First-principles data

Task: estimate the HSE result for oxygen vacancy in amorphous In–Hf–Zn–O (In:Hf:Zn = 3:1:2) (E_F = E_C, 23 sampled sites capable of trapping electrons) (remark: a learned potential made the glass; not checked against measurements).
Answer: share of sites whose stable charge is +2 74 % and share of sites whose stable charge is 0 26 %

Task: estimate the DD-PBE0 result for O-vacancy defect in an a-In-Sn-O film composition of In:Sn = 9:1 (atomic) (E_F = E_C, 20 sampled sites capable of trapping electrons) (remark: a learned potential made the glass; not checked against measurements).
Answer: share of sites whose stable charge is +2 95 % and share of sites whose stable charge is 0 5 %

Q: What does HSE give for an O vacancy in amorphous Ga-Zn oxide (Ga:Zn = 1:1) (32 sampled sites that can trap electrons, Fermi level at the conduction band minimum) (remark: a learned potential made the glass; not checked against measurements)?
A: The share of sites whose stable charge is +2 is 19 %.